Computed values

PBEsol + Landauer transport gives Mo solute at the fcc Ir Σ5 (001) twist boundary (substitutional (Ir replaced), solute loading 1.35 atoms per nm²) (remark: the same calculation in r2SCAN missed its lab check on pure metals' clean boundaries; may not be converged) a segregation-induced change in GB specific resistance of 0.055 fΩ m², an AR of 0.656 fΩ m², a R̄ of 57.3 % and a Landauer G/A of 0.8728 ×10¹⁵ S/m².

r²SCAN + Landauer transport predicts that Mg substituting for Cu at the (211) twin boundary of θ-CuAl2 (1.36 solutes per nm² of boundary) (remark: this method missed its lab check on pure metals' clean boundaries; may include another fault beside the boundary; a lower, rearranged form isn't counted; may not be converged) has a segregation-induced change in GB specific resistance of 0.021 fΩ m², an AR of 0.935 fΩ m², a R̄ of 47.1 % and a Landauer G/A of 0.5033 ×10¹⁵ S/m².

PBEsol + Landauer transport predicts that Zn at the Σ13 (510)[001] symmetric tilt grain boundary in fcc Cu (substituting for Cu, 3.07 solute atoms per nm²) (remark: the same calculation in r2SCAN missed its lab check on pure metals' clean boundaries; may not be converged) has a segregation-induced change in GB specific resistance of -0.004 fΩ m², an AR of 0.108 fΩ m², a R̄ of 10.9 % and a Landauer G/A of 1.010 ×10¹⁵ S/m².

PBEsol + Landauer transport gives the Σ9(221)[1-10] STGB in CsCl-type NiAl with Mo substituted for Ni (1.35 solutes per nm² of boundary) (remark: the same calculation in r2SCAN missed its lab check on pure metals' clean boundaries; a lower structure may exist; may not be converged) a segregation-induced change in GB specific resistance of 0.14 fΩ m², an AR of 1.20 fΩ m², a R̄ of 56.2 % and a Landauer G/A of 0.4672 ×10¹⁵ S/m².